{"compound": "NiCrO4", "space_group": "Cmcm, no. 63", "method": "hybrid DFT (HSE06)", "calculated band gap [eV]": 2.95}